Q: What does PBEsol give for Pd6AgAu3Sb2 (Cm, #8)?
A: The bulk elastic modulus is 162 GPa.